Calculated properties

ωB97M-V//r2SCAN+rVV10 predicts that MgCp2 adsorbed on a free monolayer of h-BN (coverage 0.74 per nm², intact) (remark: not checked against measurements) has an adsorption energy (negative if bound) of -0.53 eV. r2SCAN+rVV10 gives Mo(CO)6 adsorbed on bare hexagonal La2O3(0001) (coverage 0.83 per nm², intact) (remark: not checked against measurements; a bond of the surface opens) an adsorption energy (negative if bound) of -1.13 eV. HSE06-D3//r2SCAN+rVV10 gives acetic acid adsorbed on Ge(111), with one H on each top Ge atom (not dissociated, surface concentration 0.80E14 cm-2) (remark: not checked against measurements) an adsorption energy (negative if bound) of -0.27 eV. rev-vdW-DF2//r2SCAN+rVV10 predicts that SiMe3(NMe2) adsorbed on GaN(10-10), with one OH on each top Ga and one H on each top N (not dissociated, surface concentration 1.01E14 cm-2) (remark: not checked against measurements) has an adsorption energy (negative if bound) of -0.70 eV.